Computed values

perovskite CaTiO3 with 4 Sr for Ca and 4 Hf for Ti in 8 formula units, one quasi-random cell, stress-free, space group P1, pseudocubic axes a ≤ b ≤ c / PBEsol (remark: not checked against measurements) / lattice constant a 3.926 Å / lattice constant b 3.948 Å / lattice constant c 3.982 Å / volume per formula unit 61.73 Å³
zinc blende AlN co-doped with 4.17% Be and 4.17% Zr on the cation sites, stress-free, one quasi-random Al44Be2Zr2N48 cell / r2SCAN (remark: not checked against measurements) / lattice constant a 4.384 Å
Hf0.5Zr0.5O2 (polar orthorhombic, No. 29) doped with Sc and Mo on 12.5% and 6.25% of the cation sites respectively, stress-free, one quasi-random Hf13Zr13Sc4Mo2O64 cell / r2SCAN (remark: not checked against measurements) / lattice constant a 5.276 Å / lattice constant b 5.037 Å / lattice constant c 5.069 Å
layered hexagonal (held flat) GaN with Be on 4.17% of the cation sites and Ti on 4.17% of the cation sites, stress-free, one quasi-random Ga44Be2Ti2N48 cell / r2SCAN (remark: not checked against measurements) / lattice constant a 3.285 Å / lattice constant c 4.756 Å
Be+Sn co-substituted rocksalt GaN (cation-site fractions: 4.17% Be, 4.17% Sn), stress-free, one quasi-random Ga44Be2Sn2N48 cell / r2SCAN (remark: not checked against measurements) / lattice constant a 4.237 Å
ZnO, layered hexagonal, buckling suppressed by constraint, In dopant on 12.5% and compensating V_cation on 6.25% of cation sites, stress-free, one quasi-random Zn39In6O48 cell / r2SCAN (remark: not checked against measurements) / lattice constant a 3.449 Å / lattice constant c 4.541 Å
(Ga, La) co-doped layered hexagonal AlN with 4.17% Ga and 4.17% La on the cation sites, layers held flat, stress-free, one quasi-random Al44Ga2La2N48 cell / r2SCAN+rVV10 (remark: not checked against measurements) / lattice constant a 3.331 Å / lattice constant c 4.257 Å
SrTiO3 in the perovskite structure with 4 Nd and 4 Al substituting for Sr and Ti, respectively, per 8 f.u., one quasi-random cell, stress-free, space group Cc, pseudocubic axes a ≤ b ≤ c / r2SCAN+rVV10 (remark: not checked against measurements) / lattice constant a 3.806 Å / lattice constant b 3.829 Å / lattice constant c 3.829 Å / volume per formula unit 55.80 Å³ / mean bond angle at the anions that join octahedra 166.3 degrees / largest deviation of a cell angle from 90° 0.3 degrees
layered hexagonal (held flat) Al0.75Sc0.25N with Si on 2.08% of the cation sites and C on 2.08% of the anion sites, stress-free, one quasi-random Al35Sc12SiCN47 cell / PBEsol (remark: not checked against measurements) / lattice constant a 3.396 Å / lattice constant c 4.256 Å
(Mg, Hf) co-doped layered hexagonal AlN with 16.7% Mg and 16.7% Hf on the cation sites, layers held flat, clamped to the wurtzite phase's (0001) plane at +3% biaxial strain, one quasi-random Al32Mg8Hf8N48 cell / r2SCAN (remark: not checked against measurements) / lattice constant a 3.337 Å / lattice constant c 4.384 Å
zinc blende AlN with Mg on 16.7% of the cation sites and Ge on 16.7% of the cation sites, stress-free, one quasi-random Al32Mg8Ge8N48 cell / LDA (remark: not checked against measurements) / lattice constant a 4.400 Å
zinc blende GaN with Mg on 25% of the cation sites and Ge on 25% of the cation sites, stress-free, one quasi-random Ga24Mg12Ge12N48 cell / LDA (remark: not checked against measurements) / lattice constant a 4.491 Å
rock-salt ZnO with 12.5% Y substitution and 6.25% compensating cation vacancies (both per cation site), stress-free, one quasi-random Zn39Y6O48 cell / LDA (remark: not checked against measurements) / lattice constant a 4.296 Å
AlAs (F-43m), under a constant hydrostatic pressure of 8 GPa / r2SCAN / lattice constant a 5.512 Å; vs expt.: AlAs (zincblende, F-43m) at ambient pressure: a = 5.661 Å (298 K)
rutile cell of 16 TiO2 formula units with substitution of 1 V for Ti and 1 N for O, lowest arrangement found, stress-free, space group Cm, the ideal rutile cell's axes a ≤ b / r2SCAN+rVV10 (remark: not checked against measurements) / lattice constant a 4.588 Å / lattice constant b 4.588 Å / lattice constant c 2.949 Å / volume per formula unit 31.03 Å³ / largest deviation of a cell angle from 90° 0.3 degrees
perovskite-structured PbTiO3, (110) film at +2% biaxial strain, space group P1, pseudocubic axes a ≤ b / PBEsol (remark: not checked against measurements) / lattice constant a 3.847 Å / lattice constant b 4.145 Å / lattice constant c 4.071 Å / volume per formula unit 64.86 Å³ / mean bond angle at the anions that join octahedra 164.5 degrees / largest deviation of a cell angle from 90° 2.1 degrees